First-principles data

Ag8Al (I4/mmm)
functional: SOGGA11
remark: doubtful
density of states within about 0.2 eV of the Fermi energy: 0.328 states/eV per atom